Simulation summary

Formula	Symmetry	Method	Mn a-axis RMS displacement at 298 K [Å]	√⟨u_b²⟩ of Mn at 298 K [Å]	Root-mean-square displacement of manganese along the c axis at 298 K [Å]	B a-axis RMS displacement at 298 K [Å]	√⟨u_b²⟩ of B at 298 K [Å]	Root-mean-square displacement of boron along the c axis at 298 K [Å]
MnB4	Pnnm, no. 58	r²SCAN	0.043	0.038	0.047	0.062	0.055	0.059